Relaxed structures from a DFT study of these cases:
- a regular Si-Si bond with added F near the interface of SiO2 on relaxed Si0.5Ge0.5(001)
- a regular Si-Si bond near the interface of SiO2 on relaxed Si0.5Ge0.5(001)

They can include metastable forms and reference structures, such as a clean host or a free molecule. Learned potentials proposed many of the starting structures, and made any amorphous part.

A periodic cell (FGe47H4O72Si89, charge -1), relaxed in HSE06:
213
Lattice="11.1006 0 0 0 11.1006 0 0.0499 0.6202 30.3851" pbc="T T T"
O 10.422 5.557 0.127
O 10.956 0.361 0.333
O 5.38 9.183 0.408
Ge 6.645 1.167 0.523
Ge 1.687 7.324 0.497
O 3.543 10.956 0.46
Si 4.71 4.795 0.724
Si 0.967 1.469 0.794
Si 6.625 6.306 0.759
Si 9.936 10.274 0.823
Si 9.525 4.455 0.916
Si 5.861 8.312 1.718
Si 2.715 0.331 1.83
Ge 5.632 2.933 1.928
Si 2.864 5.748 1.886
Ge 0.115 8.571 1.943
Si 8.238 0.171 2.041
Ge 10.995 3.047 2.103
Si 8.2 5.647 2.334
Ge 4.241 7.197 3.228
Ge 4.129 1.595 3.305
Si 1.482 4.386 3.308
Si 6.985 9.759 3.299
Si 1.544 9.908 3.308
Ge 9.605 1.579 3.449
Ge 9.735 7.178 3.354
Si 6.94 4.166 3.559
Ge 0.047 0.14 4.694
Ge 5.55 0.096 4.659
Si 2.804 3.008 4.725
Ge 0.055 5.722 4.704
Ge 5.503 5.678 4.732
Si 2.874 8.546 4.701
Si 8.377 8.542 4.753
Si 8.33 2.909 4.924
Ge 1.442 1.575 6.103
Si 9.754 4.345 6.118
Ge 1.47 7.14 6.084
Ge 6.993 7.092 6.071
Si 4.173 9.891 6.125
Si 9.739 9.894 6.12
Ge 6.916 1.494 6.191
Si 4.144 4.325 6.169
Si 8.378 5.711 7.43
Si 2.819 0.167 7.5
Ge 0.034 2.974 7.522
Si 2.762 5.692 7.495
Ge 5.588 8.515 7.495
Ge 0.069 8.556 7.503
Si 8.344 11.199 7.507
Ge 5.654 3.069 7.599
Ge 9.723 1.5 8.88
Ge 4.176 1.594 8.88
Si 1.438 4.334 8.91
Ge 4.115 7.116 8.868
Ge 9.727 7.126 8.853
Si 1.472 9.909 8.902
Si 6.99 9.867 8.905
Si 7.164 4.478 9.066
F 8.186 5.515 10.139
Si 8.38 2.852 10.293
Si 2.788 2.963 10.279
Ge 5.464 5.695 10.282
Ge 11.102 5.665 10.277
Si 2.794 8.52 10.284
Si 8.317 8.501 10.273
Ge 0.042 11.228 10.303
Ge 5.566 11.241 10.276
Si 9.673 9.861 11.633
Ge 6.995 1.53 11.703
Ge 1.441 1.588 11.703
Si 4.106 4.327 11.68
Si 9.694 4.274 11.681
Ge 1.434 7.061 11.657
Ge 6.909 7.112 11.687
Si 4.163 9.878 11.661
Ge 5.6 3.044 13.044
Si 8.299 5.659 13.026
Ge 11.062 8.467 12.983
Si 2.839 11.257 13.028
Ge 0.038 3.012 13.123
Si 2.756 5.639 13.097
Ge 5.526 8.528 13.103
Si 8.367 11.215 13.07
Si 1.384 9.872 14.262
Ge 4.255 1.579 14.418
Ge 9.692 6.992 14.408
Si 7.021 9.843 14.437
Ge 9.705 1.57 14.466
Si 6.935 4.439 14.512
Ge 4.062 7.092 14.471
Si 1.45 4.315 14.584
Si 2.606 8.516 15.731
Si 8.315 3.022 15.8
Si 8.379 8.454 15.774
Ge 0.079 11.209 15.762
Ge 5.709 11.249 15.819
Si 2.826 2.864 15.896
Ge 0.041 5.74 15.963
Ge 5.509 5.833 15.957
Si 10.185 9.406 16.948
Ge 3.738 10.254 16.858
Si 2.006 0.847 16.964
Si 0.816 7.753 17.094
Si 7.126 1.568 17.162
Si 4.217 4.256 17.241
Ge 9.814 4.149 17.317
Si 6.952 7.305 17.266
H 10.802 3.082 17.813
O 8.34 0.932 18.101
O 7.636 6.195 18.231
O 6.372 8.443 18.317
H 3.92 9.871 18.323
Si 5.482 2.635 18.407
O 3.271 5.059 18.37
O 9.791 9.853 18.493
O 1.815 0.754 18.629
O 1.032 7.647 18.748
O 4.314 1.552 18.811
Si 8.796 5.441 19.056
Si 8.901 10.996 19.2
O 0.871 5.181 19.535
Si 2.881 1.547 19.551
Si 2.355 4.577 19.614
O 9.822 6.577 19.618
O 2.223 3 19.651
O 6.131 3.103 19.82
Si 0.319 6.674 19.82
Si 6.545 9.081 19.792
O 7.589 10.305 19.857
O 9.833 0.658 20.307
O 5.103 9.613 20.335
O 8.092 4.748 20.353
Si 6.659 4.198 20.858
O 5.546 5.367 20.937
O 7.049 7.96 20.866
O 3.155 1.013 21.038
O 2.962 5.01 21.038
O 3.89 7.419 21.107
O 0.656 7.124 21.333
Si 4.173 5.901 21.575
Si 4.314 8.907 21.566
Si 10.409 11.397 21.781
O 3.019 9.73 22.037
O 9.929 9.88 22.017
O 0.908 11.413 22.038
Si 2.506 11.259 22.227
O 6.831 3.46 22.274
Si 6.823 7.957 22.469
O 5.413 8.72 22.765
O 9.744 1.268 22.875
Si 0.514 6.883 22.916
O 6.823 6.454 23.038
O 4.164 5.792 23.187
O 10.986 5.442 23.276
O 7.994 8.692 23.25
Si 9.529 9.097 23.355
O 10.585 7.925 23.565
O 3.045 0.651 23.671
O 1.93 7.05 23.659
Si 6.506 3.044 23.791
O 5.118 2.244 23.91
Si 9.231 1.961 24.233
O 9.754 3.459 24.218
O 7.623 1.994 24.288
Si 3.182 6.325 24.359
Si 10.072 4.983 24.526
Si 7.122 5.911 24.535
Si 4.007 1.412 24.73
O 6.511 4.413 24.673
O 8.72 5.845 24.692
O 9.567 10.004 24.651
O 2.74 5.063 25.244
O 3.928 7.399 25.298
O 3.105 2.489 25.512
O 9.765 1.251 25.582
O 6.499 6.966 25.599
O 4.675 11.525 25.838
O 10.871 5.114 25.912
Si 10.128 10.811 25.886
O 0.631 10.629 26.012
Si 3.153 3.9 26.272
Si 5.168 7.572 26.323
O 5.239 9.131 26.757
O 4.587 4.18 26.952
Si 4.485 10.527 27.116
O 9.453 10.232 27.235
O 2.892 10.291 27.292
Si 1.421 10.905 27.403
O 2.131 3.856 27.491
Si 10.602 5.037 27.496
O 1.35 1.383 27.662
O 4.947 6.69 27.657
O 9.101 5.545 27.831
O 10.793 3.511 28.044
Si 5.149 5.146 28.116
O 0.569 6.034 28.202
Si 1.162 2.852 28.274
O 6.698 4.714 28.259
O 4.998 11.134 28.541
Si 10.151 9.688 28.59
O 0.61 10.164 28.586
O 10.213 8.094 28.73
Si 7.97 5.393 28.975
Si 0.164 7.042 29.407
O 4.411 4.985 29.541
O 7.44 6.788 29.648
H 7.397 2.3 29.656
O 1.57 2.816 29.823
O 9.332 10.307 29.823
O 8.581 4.435 30.144
Si 5.052 11.258 30.187
H 2.764 8.934 30.335

A periodic cell (Ge47H4O72Si89), relaxed in r2SCAN:
212
Lattice="11.1006 0 0 0 11.1006 0 0.0499 0.6202 30.3851" pbc="T T T"
O 10.446 5.538 0.131
O 10.956 0.368 0.328
O 5.372 9.189 0.411
O 3.534 10.966 0.447
Ge 6.645 1.163 0.53
Ge 1.688 7.328 0.489
Si 4.698 4.784 0.707
Si 6.619 6.303 0.741
Si 0.965 1.479 0.8
Si 9.931 10.281 0.815
Si 9.524 4.448 0.907
Si 5.854 8.306 1.711
Si 2.712 0.33 1.824
Ge 5.631 2.934 1.923
Si 2.855 5.744 1.883
Ge 0.109 8.572 1.933
Si 8.236 0.166 2.055
Ge 10.976 3.038 2.111
Si 8.198 5.649 2.324
Ge 4.238 7.186 3.233
Ge 4.129 1.592 3.294
Si 1.458 4.384 3.309
Si 6.981 9.743 3.303
Si 1.538 9.902 3.304
Ge 9.734 7.177 3.352
Ge 9.603 1.573 3.466
Si 6.939 4.171 3.555
Ge 5.536 11.182 4.647
Ge 0.044 0.127 4.704
Si 2.788 2.995 4.709
Ge 0.037 5.719 4.721
Ge 5.514 5.683 4.744
Si 2.863 8.536 4.702
Si 8.373 8.524 4.766
Si 8.329 2.922 4.93
Ge 1.442 1.566 6.102
Si 4.114 4.336 6.142
Ge 1.466 7.128 6.096
Ge 6.997 7.084 6.113
Si 4.167 9.882 6.122
Si 9.733 9.88 6.132
Ge 6.936 1.459 6.159
Si 9.739 4.349 6.161
Ge 0.046 2.972 7.521
Ge 5.544 2.951 7.504
Si 2.769 5.697 7.518
Si 8.35 5.689 7.523
Ge 0.045 8.522 7.517
Ge 5.588 8.528 7.501
Si 2.801 11.242 7.502
Si 8.352 11.201 7.525
Ge 4.147 1.548 8.919
Ge 9.73 1.523 8.88
Si 1.433 4.333 8.917
Si 6.971 4.322 8.883
Ge 4.154 7.109 8.88
Ge 9.706 7.104 8.906
Si 1.455 9.883 8.912
Si 6.99 9.874 8.917
Ge 8.342 2.933 10.303
Si 2.799 2.978 10.29
Ge 5.558 5.688 10.267
Ge 11.106 5.67 10.297
Si 2.813 8.511 10.29
Si 8.33 8.512 10.284
Ge 0.042 11.238 10.304
Ge 5.605 11.263 10.318
Si 9.684 9.875 11.646
Ge 1.454 1.588 11.703
Si 6.987 1.553 11.718
Si 4.161 4.328 11.671
Si 9.717 4.316 11.712
Ge 1.444 7.072 11.67
Ge 6.967 7.099 11.675
Si 4.181 9.875 11.667
Ge 5.621 3.019 13.048
Si 8.32 5.67 13.043
Ge 11.072 8.478 12.996
Si 8.352 11.249 13.049
Si 2.85 11.257 13.037
Ge 0.042 2.999 13.128
Si 2.781 5.636 13.085
Ge 5.544 8.5 13.089
Si 1.393 9.879 14.274
Ge 4.262 1.577 14.43
Ge 9.71 7.005 14.422
Si 7.027 9.844 14.42
Ge 9.701 1.572 14.473
Si 6.942 4.435 14.511
Ge 4.077 7.082 14.472
Si 1.461 4.316 14.578
Si 2.624 8.514 15.73
Si 8.324 3.029 15.811
Si 8.386 8.464 15.777
Ge 0.077 11.211 15.774
Ge 5.712 11.236 15.821
Si 2.831 2.862 15.905
Ge 0.055 5.739 15.973
Ge 5.516 5.828 15.963
Ge 3.744 10.248 16.87
Si 2.004 0.843 16.977
Si 10.191 9.405 16.963
Si 0.834 7.754 17.098
Si 7.132 1.558 17.162
Ge 9.819 4.155 17.334
Si 4.224 4.258 17.256
Si 6.952 7.312 17.27
H 10.81 3.084 17.812
O 8.364 0.917 18.075
O 7.634 6.195 18.229
O 6.371 8.453 18.315
H 3.93 9.865 18.331
Si 5.494 2.628 18.422
O 3.274 5.072 18.373
O 9.797 9.837 18.51
O 1.821 0.737 18.639
O 1.057 7.657 18.748
O 4.322 1.547 18.825
Si 8.799 5.458 19.069
Si 8.905 10.995 19.203
O 0.869 5.189 19.53
Si 2.883 1.544 19.563
O 2.219 2.998 19.625
Si 2.352 4.579 19.616
O 9.829 6.606 19.601
O 6.167 3.099 19.823
Si 0.328 6.687 19.822
Si 6.542 9.087 19.798
O 7.58 10.32 19.853
O 9.835 0.669 20.301
O 5.097 9.612 20.341
O 8.103 4.772 20.372
Si 6.666 4.208 20.869
O 5.542 5.371 20.913
O 7.057 7.96 20.864
O 2.957 4.994 21.047
O 3.15 1.018 21.052
O 3.872 7.411 21.093
O 0.667 7.139 21.331
Si 4.171 5.896 21.572
Si 4.302 8.895 21.568
Si 10.396 11.395 21.782
O 3.005 9.72 22.036
O 9.902 9.876 21.998
O 0.897 11.403 22.041
Si 2.496 11.251 22.236
O 6.822 3.475 22.288
Si 6.824 7.944 22.471
O 5.403 8.694 22.766
O 9.728 1.267 22.873
Si 0.522 6.89 22.917
O 6.832 6.434 23.03
O 4.181 5.789 23.186
O 10.994 5.446 23.27
O 7.988 8.682 23.267
Si 9.524 9.099 23.352
O 1.944 7.055 23.649
O 10.593 7.935 23.564
O 3.038 0.642 23.679
Si 6.495 3.051 23.808
O 5.09 2.276 23.925
Si 9.211 1.965 24.23
O 9.71 3.474 24.196
O 7.6 1.978 24.291
Si 3.191 6.323 24.356
Si 10.071 4.987 24.518
Si 7.134 5.916 24.541
O 9.581 10.026 24.636
Si 3.991 1.416 24.738
O 6.529 4.416 24.698
O 8.735 5.875 24.7
O 2.734 5.058 25.234
O 3.931 7.398 25.301
O 3.067 2.472 25.529
O 9.765 1.27 25.585
O 6.507 6.976 25.601
O 4.676 11.528 25.839
O 10.883 5.087 25.904
Si 10.133 10.828 25.882
O 0.638 10.655 26.021
Si 3.14 3.896 26.268
Si 5.171 7.573 26.326
O 5.241 9.132 26.768
O 4.586 4.168 26.933
Si 4.486 10.53 27.116
O 9.453 10.233 27.227
O 2.894 10.293 27.31
Si 1.423 10.913 27.419
O 2.131 3.873 27.503
Si 10.606 5.039 27.487
O 1.356 1.389 27.707
O 4.947 6.683 27.66
O 9.101 5.552 27.817
O 10.791 3.522 28.069
Si 5.144 5.133 28.101
O 0.568 6.052 28.187
Si 1.166 2.868 28.293
O 6.695 4.703 28.253
O 5.008 11.146 28.54
Si 10.14 9.692 28.588
O 0.604 10.158 28.595
O 10.189 8.096 28.759
Si 7.968 5.392 28.957
Si 0.162 7.045 29.403
O 4.401 4.961 29.53
O 7.439 6.79 29.635
H 7.417 2.298 29.679
O 1.577 2.851 29.849
O 9.316 10.324 29.82
O 8.578 4.437 30.136
Si 5.05 11.265 30.18
H 2.767 8.949 30.356
